ordered PbSe0.75S0.25 [Pm-3m, cubic]; PW91 (remark: doubtful: it includes the strain energy of another functional's geometry); energy of mixing ΔE_mix (reference states: PbSe and PbS, both in space group Fm-3m) 9.165 meV per atom